| crystal | symmetry | case | functional | remark | calculated band gap [eV] | observed |
|---|---|---|---|---|---|---|
| PdPtAg2 | F222, orthorhombic | - | r2SCAN+D3(BJ) | - | 0.0 | - |
| Be2GeSiP4 | I-4 | - | GW (G0W0 from r2SCAN) | - | 1.8 | - |
| Cu2AlTlSe4 | I-4, tetragonal | - | HSE | - | 0.7 | - |
| Ti2TaAl5 | Pmmm, orthorhombic | - | HSE12s | - | 0.0 | - |
| LaYGeMoO8 | I-4, tetragonal | - | r²SCAN | - | 2.8 | - |
| AlBN2 | Pmc2_1, orthorhombic | at 2 GPa | HSE | - | 5.6 | - |
| CuGeAsS | R3m | - | HSE | doubtful | 0.3 | - |
| B1 GaN | - | +3% equibiaxial strain in (110) | LDA | - | 0.0 | unstrained GaN (hexagonal): band gap = 3.4 eV (298 K, direct, approximate) |
| BeZn3S4 | P-4m2, tetragonal | - | N12-SX | - | 4.1 | - |
| LiZrIrSi | F-43m, cubic | - | HSE | - | 2.2 | - |
| CsYIn2I4Br2 | P1, triclinic | +1% uniaxial deformation along [001] | r2SCAN0 | - | 3.8 | - |
| orthorhombic tridymite (SiO2) | C2221 | -1% uniaxial strain along [001] | HSE | - | 7.4 | unstrained SiO2 (amorphous, fused silica): band gap = 8.9 eV |